First-principles data

According to r2SCAN shifted to the HSE06 gap, Sr(N3)2 in Fddd has a RI (long-wavelength limit) of 1.86, a high-frequency dielectric constant ε∞ of 3.47, a real part of the complex refractive index at 589 nm of 1.91, a zero-frequency electronic birefringence Δn(0) of 0.608, a refractive-index anisotropy at 589 nm of 0.670 and an Abbe number Vd of 25.

At the r2SCAN shifted to the HSE06 gap with spin–orbit coupling level, PbGaCl3 in C2/m shows a RI (long-wavelength limit) of 2.11, a high-frequency dielectric constant ε∞ of 4.47, a real part of the complex refractive index at 589 nm of 2.22, a zero-frequency electronic birefringence Δn(0) of 0.039, a refractive-index anisotropy at 589 nm of 0.057 and an Abbe number Vd of 14.

According to r2SCAN shifted to the HSE06 gap, NaTlTcF6 in P-31c has a RI (long-wavelength limit) of 1.56, a high-frequency dielectric constant ε∞ of 2.44, a real part of the complex refractive index at 589 nm of 1.58, a zero-frequency electronic birefringence Δn(0) of 0.001, a refractive-index anisotropy at 589 nm of 0.002 and an Abbe number Vd of 41.

According to r2SCAN shifted to the HSE06 gap with spin–orbit coupling, Fr3IrF6 in C2/m has a RI (long-wavelength limit) of 1.55, a high-frequency dielectric constant ε∞ of 2.40, a real part of the complex refractive index at 589 nm of 1.56, a zero-frequency electronic birefringence Δn(0) of 0.002, a refractive-index anisotropy at 589 nm of 0.002 and an Abbe number Vd of 53.